Computed values

SnGe2CSi8 (space group P1) by PBE (remark: doubtful: it includes the strain energy of another functional's geometry) → energy of mixing from SnGeSi4 and GeCSi4 in the P-1 structure 100.3 meV/atom